First-principles data

AlBN2 [R3m], -0.8% uniaxial strain along [0001]; HSE06; calculated smallest direct gap: 5.453 eV